DFT results

We ran r²SCAN on La<sub>2</sub>OS<sub>2</sub> [Cmc2<sub>1</sub>, no. 36] (300 K) and found that its lattice component of thermal conductivity (κ<sub>l</sub>) is 2.2 W m-1 K-1, its isotopically pure lattice thermal conductivity is 2.2 W m-1 K-1, its lattice thermal conductivity κ<sub>L</sub> for 100 nm grains is 1.7 W m-1 K-1, its lattice heat diffusivity is 1.4 mm²/s, its constant-volume heat capacity is 1.64 MJ/(m³ K) and its heat-capacity-weighted relative anharmonic linewidth (% of phonon frequency) is 3.4.

When BiInSe<sub>3</sub> [R3m, no. 160] (300 K) is calculated with r2SCAN+rVV10, the lattice thermal conductivity along the a axis is 1.2 W m-1 K-1, the κ<sub>ph</sub> ∥ b is 1.2 W m-1 K-1 and the c-axis lattice thermal conductivity is 0.47 W m-1 K-1.